First-principles data

amorphous In-Ga-Zn-O (In:Ga:Zn = 4:1:1), O atom (bonded to 3 In; 3.38 Å from the defect) at an O vacancy (charge 0; the missing O was bonded to 3 In; nearest metals In at 1.5 Å, In at 2.3 Å, In at 2.8 Å, In at 3.8 Å and In at 3.9 Å) by HSE06 on r2SCAN geometries (remark: such values missed their lab check; a learned potential made the glass; includes a lasting rearrangement of the glass) -> NQCC C_Q for ¹⁷O 2.36 MHz